Calculated properties

WC run on CaAgTeF [P4/nmm, no. 129] (remark: doubtful) finished: hole effective mass (harmonic mean over directions) = 0.417 m_e
vdW-DF-C09 run on zinc-blende ZnTe, uniaxial strain ε = +1% along [111] finished: hole effective mass (harmonic mean over directions) = 0.184 m_e, energy relative to the unstrained structure = 0.711 meV per atom, uniaxial stress (tension positive) = 0.728 GPa; vs experiment: unstrained ZnTe (zincblende, F-43m): hole mass = 0.65 m_e (300 K)
GGA-PBEsol run on wurtzite AlN, uniaxial strain ε = +1.5% along [11̄00] finished: hole effective mass (harmonic mean over directions) = 0.670 m_e, energy relative to the unstrained structure = 2.269 meV per atom, uniaxial stress (tension positive) = 4.749 GPa
GGA-PBEsol run on fluorite CeO₂, +0.75% (001) biaxial strain (remark: doubtful) finished: hole effective mass (harmonic mean over directions) = 1.371 m_e
GGA-PBE run on InBr [Cmcm, no. 63], in the unit cell of InI finished: hole effective mass (harmonic mean over directions) = 0.491 m_e
GGA-PBEsol run on RbKF₂ [P4/mmm, no. 123] (remark: doubtful) finished: hole effective mass (harmonic mean over directions) = 2.323 m_e
GGA-PBEsol run on NaNCO [R3m] finished: hole effective mass (harmonic mean over directions) = 2.442 m_e
LDA run on NaSbF₆ [Fm3̄m, no. 225], uniaxial ε_[111] = +3%, ε_⊥ = 0 (remark: doubtful) finished: hole effective mass (harmonic mean over directions) = 4.500 m_e